First-principles data

[r²SCAN] La2PdPtZn (P21/m, no. 11): ρλ along the worst axis = 30.9 ×10⁻¹⁶ Ω m²